compound	space group	case	theory	result
HgCd3Se4	C2/m	gap: HSE06, wavelength: 589, thickness: 500	r2SCAN+rVV10 with independent particles and HSE06's gap	electronic permittivity by independent particles 7.73
TlP2N3F2	P321	-	r2SCAN	volume 14 Å³ per atom
IrSbTe	P2_13	-	HSE06	theoretical least direct gap 1.61 eV
Na5PS4Br2	Amm2	-	r2SCAN, of the electrons alone, at long wavelengths	birefringence 0.045; refractive index 1.780
Rb3Au3Sb2	R-3m	-	r2SCAN	formation energy -0.6 eV per atom
LiGeBr3	R-3	-	r2SCAN, of the electrons alone, at long wavelengths	birefringence 0.092; refractive index 2.152
NaPb2BrF4	P4/mmm	-	r2SCAN	net magnetic moment 0.0 μB per atom
LaP3	C2/m	-	r2SCAN	formation energy -0.8 eV per atom